Computed values

According to DFT (r2SCAN), a (100)-oriented slab of AgAl (t_film ≈ 9 Å, surface ∥ parent {110}_cubic, outermost Al → Sn) (remark: doubtful) has an average DOS within approximately ±0.2 eV of the Fermi level of 0.305 states/eV per atom. According to DFT (PBEsol), a neutral Zn-on-Ti antisite in MgTi2Pt2CuZn2 (space group P-4m2) (32-atom cell, from the pure elements) has an E_f of 0.93 eV. According to LDA (VWN), Cu4Sn (space group P4/nbm, no. 125) has an average DOS within approximately ±0.4 eV of the Fermi level of 0.312 states/eV per atom. According to EAM (force field), Pt12W (space group Im-3, no. 204) has a longitudinal acoustic velocity (polycrystalline average) of 3.823 km s⁻¹, a vt (polycrystal) of 1.583 km s⁻¹ and a Debye temperature (elastic) of 210.8 K. According to r2SCAN+rVV10, Zr substituting for Ta in Ta3Al (space group Pm-3n) (1 in 24) (remark: doubtful: it includes the strain energy of another functional's geometry) has a substitution energy of 0.21 eV. At the AM05 level, SrCaB4C4 (space group I422) shows a CBM effective mass of 0.66 m_0. According to HSE06+BSE, the (010) surface of GeHgSe (space group P21/m, no. 11) (5.9 Å slab) has an EB of the lowest-lying direct exciton of 0.493 eV and an EX (lowest bright state) of 1.189 eV. According to MACE-MPA-0 (machine-learned potential), the (10-10) surface of Al5V (space group P6322, no. 182) (12.6 Å slab) has an E_surf of 1.58 J/m2. According to HSEsol, SrLaAgSTe2 (space group Cmcm) has a calculated widest DOS gap near the Fermi level EF of 1.434 eV and a calculated HOMO-LUMO gap of 1.434 eV. According to DFT (r2SCAN), AsCNbTi (space group P-3m1, no. 164) has a cell length a of 3.281 angstrom and a c-axis lattice parameter of 11.87 angstrom. At the hybrid DFT (HSE06) level, AsBi3F4Sr4Zn4 (space group I4mm, no. 107) shows an atomic volume of 22.2 Å³/atom. According to hybrid DFT (HSE06), the (11-20) surface of In4AlP4Sb (space group Cm) (4.2 Å film) has a calculated band-gap energy of 2.39 eV.